Computed values

Q: What does LAK on r2SCAN geometries give for a Ga atom (neighbours O at 1.84, 1.85 and 1.87 Å; H at 1.65 Å; nearest metal Zn at 3.17 Å; 1.65 Å from the defect) at an O vacancy holding two H (charge +2; as one H on metal and a hydroxyl; the missing O was bonded to 1 In, 1 Ga and 2 Zn; nearest metals Ga at 1.8 Å, In at 2.1 Å, Zn at 2.4 Å, Zn at 2.5 Å and In at 3.5 Å) in amorphous InGaZnO4 (cooled at 270 K/ps) (remark: such values missed their lab check; a learned potential made the glass; the sign means little, as η is near 1)?
A: The C_Q(⁷¹Ga) is 10.0 MHz and the quadrupolar asymmetry is 0.93.